DFT results

MnFeAl [P6₃/mmc, No. 194], (112̄3) facet / r2SCAN meta-GGA (remark: perhaps lowered by a distortion) / surface energy: 1.9 J/m²
GdZnGaGe2 [P3m1], (10-11) surface / r2SCAN meta-GGA / surface energy: 0.7 J/m²
SmCuP₂ [I4/mmm, No. 139], (112) facet / r2SCAN meta-GGA (remark: perhaps lowered by a distortion) / surface energy: 1.0 J/m²
BaSrO₂ [R3̄m, No. 166], (101̄4) facet / r2SCAN meta-GGA / surface energy: 0.5 J/m²
ZnSnAsP [Cc, No. 9], (130) facet / r2SCAN+rVV10 / surface energy: 0.9 J/m²
Pr₂IrSi₃ [P6/mmm, No. 191], (101̄1) facet / r2SCAN meta-GGA / surface energy: 1.4 J/m²
V8MoCr2 [C2/m], (100) surface / r2SCAN meta-GGA / surface energy: 2.7 J/m²
Ag₂I₃Br [P2₁/m, No. 11], (101̄) facet / r2SCAN+rVV10 / surface energy: 0.1 J/m²
LaCo₉Si₄ [I4/mcm, No. 140], (112) facet / r2SCAN meta-GGA / surface energy: 2.2 J/m²
Pb₃Zr₂TiO₉ [P3m1, No. 156], (0001) facet / r2SCAN meta-GGA / surface energy: 1.1 J/m²
Na₂H₂P₂O₇·6H₂O [C2/c, No. 15], (111) facet / r2SCAN+rVV10 / surface energy: 0.4 J/m²
Fe₂Co [I4/mmm, No. 139], (116) facet / r2SCAN meta-GGA / surface energy: 2.9 J/m²